Computed values

compound  space group  theory  V/N [Å^3/atom]
intermetallic RhNiMgIn  Pmmm  OFR2  14.8